DFT results

With DFT (r2SCAN), we obtain for a Zn atom (bonded to 5 O; 2.49 Å from the defect) at interstitial H (charge -1; as a hydroxyl; nearest metals Zn at 2.4 Å, Zn at 2.5 Å, Ga at 2.5 Å, Ga at 2.5 Å and In at 2.8 Å) in amorphous InGaZnO4 (remark: such values missed their lab check; a learned potential made the glass; metals trap two of the electrons, and in HSE06 such forms are almost never as stable as charge +1) a ⁶⁷Zn quadrupole coupling constant (C_Q) of -17.0 MHz and an EFG tensor asymmetry of 0.33.